DFT results

crystal & case & functional & remark & isotropic ⁹¹Zr hyperfine coupling a [MHz] \\
\hline
baddeleyite (ZrO₂) & (La_Zr + N_O) complex, charge +1, spin 1/2, on the O site with 3 Zr at a mean 2.09 Å, about C1 symmetry, nucleus: Zr with 7 O at 2.06 to 2.33 Å, 3.22 Å from the atom with the most spin & DD-PBE0 on HSE06 geometries & the isotropic part is numerically unsure by about 3 MHz; the isotropic part lacks core polarization & -13.3 \\